We ran r2SCAN on Si$_\text{P}$ in molybdenum phosphide in P-6m2 (remark: not checked against measurements) and found that its defect formation energy of dissolved Si, chemical potentials fixed by bulk Si and bulk P is 0.80 eV. When the Si(NHSiH$_{3}$)F$_{2}$-NHSiH$_{3}$ + N(CH$_{3}$)$_{4}$⁺/OH⁻ reaction in water (Si–N cleavage, silicon nitride cluster model) (with 3 extra water molecules treated explicitly, 1 mol L⁻¹ preassembled etchant, via an associative pathway) is calculated with ωB97M-V/SMD//B3LYP-D4 (remark: this method missed its lab check; ωB97M-V's Si-N barriers are far below those from measured etch rates), the gas-phase electronic term ΔE‡_gas of the Gibbs energy of activation at 25 °C is 75.4 kJ mol⁻¹, the continuum solvation term of the activation Gibbs energy ΔG‡ at 25 °C is -10.6 kJ mol⁻¹, the ZPE correction to the activation free energy at 25 °C is -13.0 kJ mol⁻¹, the thermal enthalpy contribution to the Gibbs free energy of activation at 25 °C is -1.2 kJ mol⁻¹ and the −TΔS contribution to ΔG‡ at 25 °C is 1.5 kJ mol⁻¹. We ran HSE06 on a Ga vacancy near the interface of Al2O3 on As-terminated In0.5Ga0.5As(001) (5.4 Å into the In0.5Ga0.5As from interface 1, the upper As-terminated (001) face of In0.5Ga0.5As against Al2O3, at a site bonded to 4 As) (remark: one site in one model) and found that its net magnetic moment (spin only) in charge state -3 is 0.00 μB and its smallest As-As interatomic distance across the vacant site (charge state -3) is 3.44 Å. We ran r2SCAN + T-matrix and Boltzmann transport on interstitial Cu in rutile SnO2 in P42/mnm (charge +2, 1 unpaired electron, no free-carrier scattering, 1e20 defects/cm³) (remark: this method missed its lab check on dopants that give free carriers; the defect's scattering is probably a little low; leaves out scattering by the defect's spin or reorientation) and found that its mean phonon-defect scattering rate at 1.5 THz (force-constant perturbation only) is 3.5 ns⁻¹, its mean phonon-defect scattering rate at 2 THz (force-constant perturbation only) is 14 ns⁻¹, its mean phonon-defect scattering rate at 3 THz (force-constant perturbation only) is 88 ns⁻¹, its mean phonon-defect scattering rate at 4 THz (force-constant perturbation only) is 75 ns⁻¹, its mean phonon-defect scattering rate at 6 THz (force-constant perturbation only) is 110 ns⁻¹ and its mean phonon-defect scattering rate at 8 THz (force-constant perturbation only) is 120 ns⁻¹. We ran r2SCAN with half a core hole on an O atom (of a hydroxyl; neighbours Zn at 2.06 Å (which has 4 O), In at 2.08 Å (5 O), Zn at 2.14 Å (5 O); H at 1.037 Å; 1.04 Å from the defect) at interstitial H (charge +1; as a hydroxyl; nearest metals In at 2.4 Å, Zn at 2.4 Å, Zn at 2.5 Å, Zn at 2.6 Å and Zn at 2.7 Å) in amorphous indium gallium zinc oxide with an atomic ratio of In:Ga:Zn = 2:1:3 (1 eV line broadening, absolute energy scale set by the measured peak of ZnO) (remark: such values missed their lab check; a learned potential made the glass) and found that its O K-edge XANES onset energy at σ = 0.25 Mb is 532.64 eV, its O K-edge absorption centroid position in the 528–548 eV window is 540.06 eV, its oxygen K-edge absorption peak energy (1st of 2 peaks) is 537.8 eV and its O K-edge absorption peak energy (2nd of 2 peaks) is 541.0 eV. When a Cl atom (in Cl5W; bonded to W, and to Al of the surface; Cl-W 2.53 Å, Cl-surface Al 2.29 Å) of reacted WCl6 (split into Cl5OW (with O from the slab, on Al) and Cl (on Al)) on bare α-Al2O3(0001) (coverage 0.73 per nm²) is calculated with r2SCAN+rVV10 (remark: other products may be lower), the height above the topmost non-hydrogen atom of the adsorbate-free surface is 2.6 Å. We ran r2SCAN on r2SCAN+rVV10 geometries on Ti in place of Ga at the 180° domain wall on (21-30) in wurtzite GaN (an IDB* with a kink every 2½ cells, whose step moves those kinks, charge +1, one defect per 87 Å² of wall) (remark: not checked against measurements; uncorrected for its images' field, which can attract the wall) and found that its defect binding energy at the domain wall, where positive values favor binding is 0.181 eV and its absolute value of the defect energy difference between the two domains is 0.000 eV. We ran optB88-vdW//rev-vdW-DF2 on SiH$_{3}$ adsorbed on a Co/Si-terminated CoSi(100) slab already carrying 0.6 iPr-dad per nm² (1.56 nm² cell, iPr-dad: 1,4-diisopropyl-1,4-diazabutadiene) (remark: the same calculation in rev-vdW-DF2 missed its lab check on clean surfaces; the clean surface's cell may differ in width) and found that its change in adsorbate binding energy from the clean surface (positive = weakened, negative = strengthened) is -0.18 eV. We ran r2SCAN on HSE06 geometries on the Ca$_\text{Zr}$-Si$_\text{Zr}$ complex in m-zirconium dioxide (charge -1, spin 1/2, about C1 symmetry, nucleus: Zr with 7 O at 2.07 to 2.26 Å, 2.26 Å from the atom with the most spin) (remark: this charge is never the stable one) and found that its C$_{Q}$(⁹¹Zr) is -34.1 MHz and its N↑ − N↓ in the atom's Voronoi cell is -0.015 electrons. When Ti(CH3)Cl3 adsorbed on Al-terminated Al3Ti(110) precovered with 10.0 Cl per nm² (1.4 nm² cell) is calculated with RPBE//rev-vdW-DF2 (remark: the same calculation in rev-vdW-DF2 missed its lab check on clean surfaces; the surface itself rearranges; an adsorbed state may be short-lived; the layer has a lower arrangement that the search missed; may include a further rebuilding of the surface), the binding energy to the surface (negative if bound) is 0.27 eV. We ran r2SCAN on the Cr-doped (11-23)[1-100] symmetric tilt GB in hcp Ru (Ru substitutional site, 1.2 Å off the boundary plane, 1 solute/0.83 nm²) (remark: this method missed its lab check) and found that its impurity segregation energy with respect to the substitutional position in bulk Ru (negative = attractive) is -0.25 eV. We ran r2SCAN on HSE06 geometries on F on O's site next to F on O's site in ZrSiO4 in I41/amd (charge +1, spin 1/2, about C2 symmetry, nucleus: O with 1 Si at 1.64 Å and 2 Zr at 2.14 to 2.33 Å, 2.33 Å from the atom with the most spin, mean of 2 alike) (remark: this charge is never the stable one) and found that its quadrupolar coupling constant χ of oxygen-17 is -2.86 MHz and its N↑ − N↓ in the atom's Voronoi cell is 0.012 electrons. We ran HSE06 ΔSCF on r2SCAN geometries on O on F's site next to Y on Ca's site in CaF2 in Fm-3m (charge 0, atom: O with 1 Y at 2.09 Å and 3 Ca at 2.30 Å, part of the defect) (remark: such values missed their lab check) and found that its O 1s BE shift referenced to the oxygen-on-fluorine defect with charge -1 is 1.35 eV. When B on Al's site next to Y on Al's site in wurtzite AlN in P63mc (charge -1, spin 1/2, about Cs symmetry, nucleus: Al with 4 N at 1.89 to 1.92 Å, 3.13 Å from the atom with the most spin, mean of 2 alike) is calculated with HSE06, the aluminum-27 nuclear quadrupole coupling eQV_zz/h is -2.41 MHz, the η$_{Q}$ is 0.86, the N↑ − N↓ in the atom's Voronoi cell is 0.017 electrons, the s contribution to the site's PAW-sphere spin magnetisation is 0.004 electrons, the PAW-sphere p spin population of the atom is 0.004 electrons and the d contribution to the site's PAW-sphere spin magnetisation is 0.002 electrons. When a C atom (bonded to 3 F, and to Ti of the surface) of intact adsorbed CF3 on clean TiN(100) (0.86 nm⁻² coverage) is calculated with r2SCAN+rVV10, the distance from C to its nearest bonded F neighbour is 1.35 Å, the longest C–F bond length is 1.52 Å, the carbon–titanium bond distance to the surface is 2.27 Å and the height above the topmost non-hydrogen atom of the adsorbate-free surface is 2.1 Å. We ran RPBE on an unsaturated bond on a Ge atom bonded to three other Ge atoms, close to the interface of SiO$_{2}$ on Ge(001) (0.7 Å into the Ge from interface 1, total charge 0, reaction: Ge• + HCl → Ge-Cl + H) (remark: one path at one site in one model; the released atom ends up bonded, not free; an end point may not be fully relaxed; not checked against measurements) and found that its final-state energy relative to the isolated neutral dangling bond and gas-phase HCl is 0.97 eV. When a C atom (bonded to 2 H, C and S) of intact adsorbed EtSH on adsorbate-free Ta(110) (0.81 nm⁻² coverage) is calculated with RPBE ΔSCF on r2SCAN+rVV10 geometries (remark: its lab check passed, but had no case like this; at best metastable, as a reacted form is lower), the E$_{B}$(C 1s) (E$_{F}$ = 0, calibrated to one experimental line) is 284.90 eV. We ran r2SCAN on an O atom (neighbours Ga at 1.83 Å (which has 4 O), Ga at 1.92 Å (4 O), Zn at 1.98 Å (4 O); 2.48 Å from the defect) at an O vacancy holding one H (charge +1; as H on metal; the missing O was bonded to 3 Ga; nearest metals Ga at 1.8 Å, Ga at 2.3 Å, Ga at 3.1 Å, Zn at 3.1 Å and Ga at 3.5 Å) in Ga-Zn-O in the amorphous phase (Ga:Zn at. ratio 5:1) (remark: not checked against measurements; a learned potential made the glass; without the cell's charged background, about 0.2 eV higher per unit of positive charge; with the core hole its sign may differ) and found that its initial-state O 1s core-level shift (CLS) from the mean O binding energy in the defect-free film is 0.27 eV and its ΔE$_{B}$(O 1s, initial state) with respect to the same site in the defect-free cell is 0.59 eV. When an isolated Ni adatom at the A-type step (square microfacet) of Hf(0001) is calculated with transition-state theory on PBEsol (remark: the same calculation in r2SCAN+rVV10 missed its lab check on barriers), the per-path rate constant for adatom hopping on the terrace at 25 °C is 1.9e+07 s⁻¹, the per-path rate constant for adatom hopping on the terrace at 100 °C is 2.1e+08 s⁻¹, the per-path rate constant for adatom hopping on the terrace at 250 °C is 3.3e+09 s⁻¹ and the per-path rate constant for adatom hopping on the terrace at 400 °C is 1.5e+10 s⁻¹. When an O atom (bonded to 4 Hf at 2.08 to 2.42 Å; 2.1 Å from the defect's centre; 5.3 Å into the monoclinic HfO2 from the interface) at an O vacancy (charge +2; 5.9 Å into the monoclinic HfO2 from the interface) in a stack of m-HfO$_{2}$(001)/a-SiO$_{2}$ heterostructure is calculated with HSE06 ΔSCF (remark: atoms' shifts narrowly missed their lab check; one small model of the interface), the E$_{B}$(O 1s, with defect) − E$_{B}$(O 1s, same atom without defect) is 0.91 eV. When an O atom (bonded to 2 Ga and 1 Zn; 3.73 Å from the defect) at an O vacancy holding one H (charge -1; as H on metal; the missing O was bonded to 1 Ga and 3 Zn; nearest metals Ga at 1.7 Å, Zn at 1.9 Å, Zn at 2.1 Å, Zn at 2.3 Å and Ga at 3.5 Å) in Ga-Zn-O in the amorphous phase (Ga:Zn at. ratio 1:2) is calculated with HSE06 on r2SCAN geometries (remark: such values missed their lab check; a learned potential made the glass; metals trap two of the electrons, and in HSE06 such forms are almost never as stable as charge +1), the ¹⁷O NMR quadrupolar coupling parameter C_Q is 6.15 MHz. When Li on Ga's site next to Mn on Ga's site in wurtzite GaN in P63mc (charge 0, spin 1, about Cs symmetry, nucleus: Ga with 4 N at 1.92 to 2.03 Å, 3.19 Å from the atom with the most spin, mean of 2 alike) is calculated with PBEsol on HSE06 geometries (remark: the isotropic part lacks core polarization), the A$_{iso}$(⁶⁹Ga) is 29.5 MHz and the axial hyperfine coupling constant b of ⁶⁹Ga (with A∥ = a + 2b) is 2.55 MHz. We ran rev-vdW-DF2 on Si3H8 adsorbed on Si-terminated PtSi(011) (axes b < a < c) precovered with 4.4 PF3 per nm² (supercell area of 1.58 nm²) (remark: the layer has a lower arrangement that the search missed; the search may have missed a lower arrangement of the layer) and found that its net QTAIM charge on the adsorbate is 0.04 e, its adsorbate-induced work function change is 0.14 eV and its highest harmonic vibrational frequency of the adsorbate is 2179 cm⁻¹. When an O atom (bonded to 3 Ga; 3.98 Å from the defect) at an O vacancy holding two H (charge +2; as one H on metal and a hydroxyl; the missing O was bonded to 4 Zn; nearest metals Zn at 1.8 Å, Zn at 2.1 Å, Zn at 2.7 Å, Zn at 2.9 Å and Ga at 3.5 Å) in amorphous In-Ga-Zn oxide (In:Ga:Zn = 1:3:6) is calculated with LAK on r2SCAN geometries (remark: such values missed their lab check; a learned potential made the glass), the ¹⁷O NMR quadrupolar coupling parameter C_Q is 5.04 MHz. We ran RPBE ΔSCF on r2SCAN+rVV10 geometries on a C atom (bonded to H and 2 C, and to Ir of the surface; one of 2 alike) of intact adsorbed Pt(MeCp)Me3 on adsorbate-free Ir(111) (0.98 nm⁻² coverage) (remark: not checked against measurements) and found that its core-level C 1s binding-energy shift (relative to C bonded to H, 2 C and Pt in gaseous Pt(MeCp)Me3, a mean over 2 such atoms, after adding the adsorbate-free surface's work function) is -0.77 eV. When an ordered monolayer of the thiol C2H6S (R-SH → RS* + ½ H2, R = ethyl) on bare Rh(111) substrate is calculated with rev-vdW-DF2 (remark: not checked against measurements; a small difference, which magnifies errors), the energy change per molecule added on taking the packing density from 4.02 to 4.60 per nm² (negative if energy is released) is -1.8 eV and the energy change per molecule added on taking the packing density from 4.60 to 5.36 per nm² (negative if energy is released) is -1.4 eV. When C_O with added F near the a-SiO$_{2}$/a-InGaZnO$_{4}$ interface (depth in a-InGaZnO$_{4}$ = 5.4 Å, relative to interface 1) is calculated with HSE06 (remark: one site in one model; shallow levels aren't counted; includes a wider rearrangement of the stack), the stable defect charge from VBM to CBM of amorphous InGaZnO$_{4}$ is 5 e. We ran harmonic transition-state theory on rev-vdW-DF2 on the reaction Co(acac)3* → Co(acac)2* + acac* on Si-terminated CoSi2(111) precovered with 4.0 Si per nm² (1.49 nm² cell, acac: acetylacetonate) (remark: this method missed its lab check on clean surfaces' barriers; DFT didn't follow the whole path) and found that its log10 of the rate constant of the forward reaction in s⁻¹ at 200 °C is 10.0, its log10 of the rate constant of the forward reaction in s⁻¹ at 300 °C is 10.4, its log10 of the rate constant of the forward reaction in s⁻¹ at 400 °C is 10.6 and its log10 of the fraction of gas-phase collisions with the surface that lead to reaction at 300 °C is 0.0. We ran HSE06 on r2SCAN geometries on an O atom (bonded to 3 Ga at 1.88 to 1.95 Å) in In-Ga-O in the amorphous phase (In:Ga at. ratio 1:2) (non-defective cell, melt-quench realization 3) (remark: such values missed their lab check; a learned potential made the glass) and found that its ¹⁷O NMR quadrupolar coupling parameter C_Q is 6.43 MHz. We ran HSE06 on r2SCAN geometries on Fe_Ga at the As-core Lomer edge dislocation in gallium arsenide in F-43m (Burgers vector 1/2⟨110⟩, line along ⟨110⟩, glide plane (001), core structure: 5/7 ring, one defect per 16.0 Å of line) (remark: the same calculation in r2SCAN missed its lab check in Si; may be much too strong, as the cell's other dislocations add to the shear; includes the potential of a charged line, which depends on the cell; the crystal between the cell's cores is strongly sheared) and found that its defect–dislocation interaction energy at defect charge q = -1, with attraction counted as positive is 0.92 eV. When gaseous FeF(CO)3 (name: tricarbonylfluoroiron) is calculated with ωB97M-V//ωB97X-D3(BJ) (remark: not checked against measurements; unsure, as CCSD(T) disagrees; a ground state's spin is unsure; spin-contaminated), the adiabatic EA is 2.06 eV. We ran r2SCAN+rVV10//rev-vdW-DF2 on the sublimation 1/2 Ga2(NHtBu)2(NMe2)4(s) → GaC8H22N3(g) (hypothetical P21/c molecular crystal with 2 formula units in the primitive cell, packing taken from the Al analog) (remark: the same calculation in rev-vdW-DF2 missed its lab check on differences between like compounds) and found that its static sublimation energy without vibrational contributions is 178.7 kJ mol⁻¹ and its subl. enthalpy (298 K, ΔE$_{static}$ − 2RT approximation) is 173.7 kJ mol⁻¹.